Compound & Symmetry & Theory & Bulk modulus K [GPa] \\
\hline
La3As2Sb & P-3m1, no. 164 & HSE06 hybrid DFT & 65 \\